formula, symmetry, method, result
CeMgGa, P-62m, DFT-r2SCAN, tensile strain at the peak stress 37 %; ideal tensile strength along c 12.3 GPa
Sr6Y2Al4O15, P2/c, DFT-r2SCAN, energy of formation -3.35 eV/atom
TaMnCo4, F-43m, DFT-r2SCAN, mass that the first step takes up as S 18.1 %
Zr2Ni3Ga5, Cmc2_1, DFT-r2SCAN, shear modulus 65 GPa; Young's modulus 168 GPa